First-principles data

We ran Meep, on r2SCAN with the gap of HSE06 on Lu5In5Te8Se2 in R-3m (gap: HSE06, wavelength: 365, period: 100, width: 30, height: 120) and found that its wire grid polarizer contrast ratio at 365 nm is 48.1 dB and its wire-grid transmission for the passed polarisation at 365 nm is 65 %. We ran Meep, on r2SCAN on W₄IrAl₂ in No. 139 (gap: HSE06, wavelength: 365, period: 100, width: 30, height: 150) and found that its wire grid polarizer contrast ratio at 365 nm is 37.6 dB and its wire-grid transmission for the passed polarisation at 365 nm is 65 %. We ran Meep, on r2SCAN on In₂Al₂Bi₃As in No. 35 and found that its wire grid polarizer contrast ratio at 365 nm is 58.0 dB and its wire-grid transmission for the passed polarisation at 365 nm is 59 %. We ran Meep, on r2SCAN on CoRuSi₃ in No. 116 and found that its wire grid polarizer contrast ratio at 365 nm is 33.9 dB and its wire-grid transmission for the passed polarisation at 365 nm is 64 %. When Li₄In₇AlGe₄Sb₄ in No. 160 is calculated with Meep, on r2SCAN+rVV10 with the gap of HSE06, the wire grid polarizer contrast ratio at 365 nm is 58.8 dB and the wire-grid transmission for the passed polarisation at 365 nm is 58 %. We ran Meep, on r2SCAN on Sc₄Hf₂Tc₃Al₃ in No. 164 and found that its wire grid polarizer contrast ratio at 365 nm is 41.7 dB and its wire-grid transmission for the passed polarisation at 365 nm is 63 %. When Ag2Mo3O9 in P-3m1 is calculated with Meep, on r2SCAN, the wire grid polarizer contrast ratio at 365 nm is 14.2 dB and the wire-grid transmission for the passed polarisation at 365 nm is 72 %. We ran an index that was given by hand on ScHfIrPtSb₂ in No. 160 (gap: HSE06, wavelength: 365, period: 100, width: 30, height: 150) (remark: with an index that was given by hand) and found that its wire grid polarizer contrast ratio at 365 nm is 67.4 dB, its wire-grid transmission for the passed polarisation at 365 nm is 58 %, its optical constant n of the film at a wavelength of 365 nm is 4.01 and its thin-film extinction coefficient (k) at λ = 365 nm is 2.42. We ran Meep, on r2SCAN with the gap of HSE06 on TlPb₂LaSnSe₅ in No. 160 and found that its wire grid polarizer contrast ratio at 365 nm is 50.8 dB and its wire-grid transmission for the passed polarisation at 365 nm is 59 %. When CaGe₄Se₅ in No. 1 is calculated with Meep, on r2SCAN+rVV10 with the gap of HSE06, the wire grid polarizer contrast ratio at 365 nm is 41.0 dB and the wire-grid transmission for the passed polarisation at 365 nm is 63 %. We ran Meep, on r2SCAN+rVV10 on SnTe₃ in No. 123 and found that its wire grid polarizer contrast ratio at 365 nm is 22.3 dB and its wire-grid transmission for the passed polarisation at 365 nm is 77 %. When Cu2MgO4 in Pca21 is calculated with Meep, on r2SCAN with the gap of HSE06, the wire grid polarizer contrast ratio at 365 nm is 23.6 dB and the wire-grid transmission for the passed polarisation at 365 nm is 68 %. We ran Meep, on r2SCAN with the gap of G₀W₀@r2SCAN on Ru₃OsGa₄Al₄ in No. 5 (gap: G0W0, wavelength: 365, period: 100, width: 30, height: 150) and found that its wire grid polarizer contrast ratio at 365 nm is 41.7 dB and its wire-grid transmission for the passed polarisation at 365 nm is 62 %. When W₄Re₃CN₂ in No. 187 (gap: HSE06, wavelength: 365, period: 100, width: 27, height: 150) is calculated with Meep, on r2SCAN, the wire grid polarizer contrast ratio at 365 nm is 53.9 dB and the wire-grid transmission for the passed polarisation at 365 nm is 65 %. When NaLaAl₄Si₄ in No. 10 is calculated with Meep, on r2SCAN, the wire grid polarizer contrast ratio at 365 nm is 40.1 dB and the wire-grid transmission for the passed polarisation at 365 nm is 64 %. We ran Meep, on PBEsol on Dy₃PbB in No. 221 (gap: HSE06, wavelength: 365, period: 100, width: 30, height: 150) and found that its wire grid polarizer contrast ratio at 365 nm is 37.2 dB and its wire-grid transmission for the passed polarisation at 365 nm is 70 %. We ran Meep, on r2SCAN on TiCuAl₂ in No. 123 and found that its wire grid polarizer contrast ratio at 365 nm is 26.7 dB and its wire-grid transmission for the passed polarisation at 365 nm is 66 %. When ScHf2Ir2PtSb3 in P3m1 is calculated with Meep, on r2SCAN with the gap of HSE06, the wire grid polarizer contrast ratio at 365 nm is 54.8 dB and the wire-grid transmission for the passed polarisation at 365 nm is 56 %. When Pb₄Cu₂Se₃S₂ in No. 164 is calculated with Meep, on r2SCAN with the gap of HSE06, the wire grid polarizer contrast ratio at 365 nm is 48.5 dB and the wire-grid transmission for the passed polarisation at 365 nm is 60 %. When Ir₂TiAl in No. 139 is calculated with Meep, on r2SCAN, the wire grid polarizer contrast ratio at 365 nm is 52.8 dB and the wire-grid transmission for the passed polarisation at 365 nm is 57 %. When FeAsSe in P21/c is calculated with Meep, on r2SCAN+rVV10 with the gap of HSE06, the wire grid polarizer contrast ratio at 365 nm is 49.5 dB and the wire-grid transmission for the passed polarisation at 365 nm is 48 %. When RuGaAl in No. 123 is calculated with Meep, on r2SCAN, the wire grid polarizer contrast ratio at 365 nm is 49.2 dB and the wire-grid transmission for the passed polarisation at 365 nm is 60 %. When rhombohedral perovskite LaCuO₃ (gap: G0W0, wavelength: 365, period: 100, width: 30, height: 150) is calculated with Meep, on r2SCAN+U with the gap of VASP's G₀W₀@r2SCAN, the wire grid polarizer contrast ratio at 365 nm is 11.4 dB and the wire-grid transmission for the passed polarisation at 365 nm is 57 %. We ran an index that was given by hand on half-Heusler HfCoBi (gap: HSE06, wavelength: 365, period: 100, width: 30, height: 150) (remark: with an index that was given by hand) and found that its wire grid polarizer contrast ratio at 365 nm is 64.2 dB, its wire-grid transmission for the passed polarisation at 365 nm is 58 %, its optical constant n of the film at a wavelength of 365 nm is 4.01 and its thin-film extinction coefficient (k) at λ = 365 nm is 2.53. We ran Meep, on r2SCAN on AuGe₂ in No. 61 (gap: HSE06, wavelength: 365, period: 100, width: 30, height: 150) and found that its wire grid polarizer contrast ratio at 365 nm is 32.5 dB and its wire-grid transmission for the passed polarisation at 365 nm is 73 %. We ran Meep, on r2SCAN on Nb8V2Tc4O7 in P4/mmm and found that its wire grid polarizer contrast ratio at 365 nm is 37.0 dB and its wire-grid transmission for the passed polarisation at 365 nm is 65 %. We ran Meep, on r2SCAN on YZnGe in No. 194 and found that its wire grid polarizer contrast ratio at 365 nm is 30.9 dB and its wire-grid transmission for the passed polarisation at 365 nm is 65 %. We ran Meep, on r2SCAN with the gap of HSE06 on LiIn3AlSnSb3 in Cm and found that its wire grid polarizer contrast ratio at 365 nm is 52.5 dB and its wire-grid transmission for the passed polarisation at 365 nm is 59 %. When Ag₂SnTeSe₂ in No. 36 is calculated with Meep, on r2SCAN with the gap of HSE06, the wire grid polarizer contrast ratio at 365 nm is 16.6 dB and the wire-grid transmission for the passed polarisation at 365 nm is 73 %. When Al2Te5 in I4/m is calculated with Meep, on r2SCAN+rVV10 with the gap of HSE06, the wire grid polarizer contrast ratio at 365 nm is 31.3 dB and the wire-grid transmission for the passed polarisation at 365 nm is 65 %. We ran an index that was given by hand on MoGeSi in No. 129 (gap: HSE06, wavelength: 365, period: 100, width: 30, height: 150) (remark: with an index that was given by hand) and found that its wire grid polarizer contrast ratio at 365 nm is 56.1 dB, its wire-grid transmission for the passed polarisation at 365 nm is 59 %, its optical constant n of the film at a wavelength of 365 nm is 3.94 and its thin-film extinction coefficient (k) at λ = 365 nm is 2.35. We ran Meep, on r2SCAN with the gap of HSE06 on YTaIr₂Sb₂ in No. 122 and found that its wire grid polarizer contrast ratio at 365 nm is 52.8 dB and its wire-grid transmission for the passed polarisation at 365 nm is 54 %.